Calculated properties

According to GGA-PBEsol, Ni_6/GaN(10-10) (clean surface) (lowest form found, unreacted with the surface) (remark: the same calculation in r2SCAN+rVV10 missed its lab check; the program warned about an electronic state; the flat form isn't level) has a binding energy per atom relative to isolated adatoms (positive = bound) of 0.99 eV, an adatom detachment energy (one atom, final state an isolated adatom) of 1.45 eV, an energy per atom relative to the bulk metal of 1.20 eV, a per-atom atomization energy of the supported cluster, to free atoms and the bare surface of 4.26 eV, a reaction energy for dissociation into adsorbed fragments of 4 and 2 atoms of 1.54 eV and a reaction energy for dissociation into adsorbed fragments of 3 and 3 atoms of 1.47 eV.
At the optB88-vdW//rev-vdW-DF2 level, the reaction cyclo[C(C(CH)(CH3))CHCHC(CH2)CHCH]* → cyclo[C(C(C)(CH3))CHCHC(CH2)CHCH]* + H* on Ru(0001) (remark: not checked against measurements) shows a reaction energy with each species adsorbed separately of -0.35 eV.
At the r²SCAN+rVV10//rev-vdW-DF2 level, the reaction MoO(C6H6)* → Mo(C6H6)* + O* on Mo(321) (remark: this method puts whole depositions too far uphill) shows a reaction energy with each species adsorbed separately of 0.26 eV.
According to r2SCAN meta-GGA, tetragonal P42/nmc ZrO2 with Ga substituting 6.25% of the cation sites and charge-compensating vacancies on 1.56% of the O sites (clamped to the polar phase's (001) plane at 0% biaxial strain, in its own lowest orientation, one quasi-random Zr30Ga2O63 cell) (remark: the same calculation in r2SCAN+rVV10 missed its lab check) has a mean strain-clamped static permittivity, electronic plus ionic of 49.0, a static εzz at fixed strain, z along the film normal and the fourfold axis normal to z of 64.3, a lowest principal static dielectric constant at constant strain of 18.6, an intermediate principal low-frequency dielectric constant at constant strain, ionic plus electronic of 59.0 and a largest eigenvalue of the static dielectric tensor at fixed strain of 69.3.
According to r²SCAN-D4//ωB97X-D3(BJ), gaseous Ru(OH)3⁻ (singlet, anion of: trihydroxoruthenium) (remark: a ground state's spin is unsure) has an electronic energy of the triplet state with respect to the singlet state of 0.05 eV and an electronic energy difference E(quintet) − E(singlet) of 0.34 eV.
According to HSE06 hybrid DFT, interstitial C next to interstitial H in C (space group Fd-3m) (in its lowest form at each charge) has a hydrostatic strain-induced shift in formation energy for charge state q = -1 at ΔV/V = -1.5%, with EF at the valence band maximum of 569 meV, a hydrostatic strain-induced shift in formation energy for charge state q = -1 at ΔV/V = +1.5%, with EF at the valence band maximum of -555 meV, a ΔEf at -2% biaxial strain in the (001) plane, lowest-energy defect orientation, q = -1, EF = E_VBM of 366 meV, a ΔEf at +2% biaxial strain in the (001) plane, lowest-energy defect orientation, q = -1, EF = E_VBM of -1942 meV, a formation energy at -1% strain under [110] uniaxial stress relative to the unstrained crystal, charge state -1, energetically most favourable orientation, Fermi level at the valence band maximum of 55 meV and a formation energy at +1% strain under [110] uniaxial stress relative to the unstrained crystal, charge state -1, energetically most favourable orientation, Fermi level at the valence band maximum of -513 meV.
At the transition-state theory on r²SCAN+rVV10 level, dimethylbis(methylcyclopentadienyl)hafnium adsorbed on amorphous SiO2 with 4.1 OH per nm² (1.45 nm² cell) (remark: not checked against measurements; one patch of a glass that a learned potential made; the slab has a lower form) shows an Arrhenius activation energy for molecular desorption (250 °C) of 0.93 eV, a log10 A (s⁻¹), molecular desorption, 250 °C of 17.3, a lg(k_des/s⁻¹), molecular desorption, T = 150 °C of 6.3, a lg(k_des/s⁻¹), molecular desorption, T = 250 °C of 8.4, a lg(k_des/s⁻¹), molecular desorption, T = 350 °C of 9.8 and a lg(k_des/s⁻¹), molecular desorption, T = 450 °C of 10.8.
According to PBE0-D3(BJ), gaseous Hf(NHtBu)(NMe2)3 has a min. d(Hf-N) (central atom–ligand) of 2.032 Å, a largest Hf-N separation between central Hf and a ligand N of 2.048 Å, an intrinsic atomic orbital (IAO) charge of the central Hf atom of 1.37 e and a q_Bader(Hf), central atom of 2.45 e.
According to HSE06 hybrid DFT, the point defect N_i in β-silicon nitride (space group P6_3/m, no. 176) (charge +2, spin 1/2, about Cs symmetry, nucleus: N with 1 N at 1.17 Å and 2 Si at 1.94 Å, part of the defect, 1.17 Å from the atom with the most spin) has an isotropic ¹⁴N hfcc of -7.67 MHz, a ¹⁴N dipolar HFCC A_dip (A∥ = A_iso + 2A_dip) of 10.0 MHz, a ¹⁴N nuclear quadrupole coupling constant of 3.28 MHz, an electric field gradient asymmetry parameter of 0.30, a local spin population from Voronoi analysis of 0.121 electrons and a s-projected spin magnetization within the atom's PAW sphere of -0.002 electrons.
At the B2GP-PLYP-D3(BJ)//ωB97X-D3(BJ) level, gaseous In(SiMe3)Cl2 (name: dichloro(trimethylsilyl)indium) (remark: not checked against measurements) shows a vertical ionization energy of 9.44 eV, an adiabatic ionization energy of 8.68 eV, a VEA of 0.43 eV, an EA (adiabatic) of 1.49 eV and a VDE (anion) of 2.43 eV.
At the DD-r²SCAN level, the point defect Mn_Si in diamond cubic silicon (space group Fd-3m, no. 227) (in its lowest form at each charge) shows a (-/0) level relative to the valence band maximum of 0.65 eV, a ∂(ε(0/-1) − E_VBM)/∂P of 3 meV/GPa and a d(EC − ET)/dp, 0/-1 level of -20 meV/GPa. As measured, Si (Fd-3m) has a defect level below the conduction band of 0.43 eV (for Mn, acceptor, 0/-, substitutional).
According to r²SCAN+rVV10, polar orthorhombic (Pca21) ZrO2 with La on 12.5% of the cation sites and compensating vacancies on 3.12% of the O sites, with the dopants filling adjacent cation planes in turn, normal to the polar phase's b axis (stress-free, Zr28La4O62 cell) has an effective coordination number of La of 6.9, an average bond length lav of La of 2.401 Å, an effective coordination number of Zr of 6.5, an average bond length lav of Zr of 2.144 Å, an effective coordination number of O of 3.3 and an average bond length lav of O of 2.159 Å.